First-principles data

non-crystalline arsenic-tellurium-selenium (10 at.% As, 40 at.% Te and 50 at.% Se) / r2SCAN with HSE06's shift (remark: a learned potential made the glass) / RI at 1550 nm: 3.811
non-crystalline As–P–Te (50 at.% As, 8 at.% P and 42 at.% Te) / r2SCAN with HSE06's shift (remark: a learned potential made the glass) / RI at 1550 nm: 4.627